Computed values

- β-Ga2O3 (space group C2/m), Ir on Ga's site, charge +2, spin 1, on the Ga site with 6 O at a mean 2.00 Å, about Cs symmetry, nucleus: Ir with 6 O at 1.91 to 2.01 Å, part of the defect and with the most spin: DFT-HSE06 (remark: transition-metal guests' couplings missed their lab check; the orbital term is left out, and may be large; the isotropic part lacks core polarization; in a test radical the isotropic part was over 25% off the all-electron value) anisotropic ¹⁹³Ir hyperfine constant b (A∥ = a + 2b) 10.6 MHz
- wurtzite ZnO (space group P63mc), Ir on the Zn site (Ir_{Zn}), charge 0, spin 3/2, about C3v symmetry, nucleus: Ir with 4 O at 2.13 to 2.15 Å, part of the defect and with the most spin: DFT-HSE06 (remark: transition-metal guests' couplings missed their lab check; the orbital term is left out, and may be large; the isotropic part lacks core polarization; in a test radical the isotropic part was over 25% off the all-electron value) anisotropic ¹⁹³Ir hyperfine constant b (A∥ = a + 2b) 0.92 MHz
- monoclinic HfO2 (space group P21/c), interstitial Ir, charge +2, spin 1/2, about Ci symmetry, nucleus: Ir with 4 O at 2.01 to 2.03 Å and 2 Hf at 2.58 Å, part of the defect and with the most spin: DD-PBE0 on HSE06 geometries (remark: transition-metal guests' couplings missed their lab check; the orbital term is left out, and may be large; the isotropic part lacks core polarization) anisotropic ¹⁹³Ir hyperfine constant b (A∥ = a + 2b) 13.8 MHz
- 4H-SiC (space group P63mc), Ir on the Si site (Ir_{Si}), 4H polytype, charge 0, spin 1/2, on the hexagonal site of Si, about Cs symmetry, nucleus: Ir with 4 C at 1.99 to 2.05 Å, part of the defect and with the most spin: DFT-HSE06 (remark: transition-metal guests' couplings missed their lab check; the orbital term is left out, and may be large; the isotropic part lacks core polarization; in a test radical the isotropic part was over 25% off the all-electron value) anisotropic ¹⁹³Ir hyperfine constant b (A∥ = a + 2b) 27.9 MHz
- alpha-Al2O3 (space group R-3c), Ir on the Al site (Ir_{Al}), charge +2, spin 1, about C1 symmetry, nucleus: Ir with 6 O at 1.87 to 1.98 Å, part of the defect and with the most spin: DFT-HSE06 (remark: transition-metal guests' couplings missed their lab check; the orbital term is left out, and may be large; the isotropic part lacks core polarization; in a test radical the isotropic part was over 25% off the all-electron value) anisotropic ¹⁹³Ir hyperfine constant b (A∥ = a + 2b) 11.0 MHz